{"formula": "PdNi2Si2", "sg": "#139", "xc": "r2SCAN meta-GGA", "power reflection coefficient at 589 nm [%]": 59.32, "refractive index n (λ = 589 nm)": 2.892, "optical constant k at λ = 589 nm": 3.645, "refractive index n (λ = 193 nm)": 1.681, "optical constant k at λ = 193 nm": 1.979}
{"formula": "WAs2", "sg": "C2/m", "case": "+2.4% biaxial strain in the (100) plane", "xc": "r2SCAN meta-GGA", "power reflection coefficient at 589 nm [%]": 46.83, "refractive index n (λ = 589 nm)": 4.423, "optical constant k at λ = 589 nm": 1.966, "refractive index n (λ = 193 nm)": 1.829, "optical constant k at λ = 193 nm": 3.065}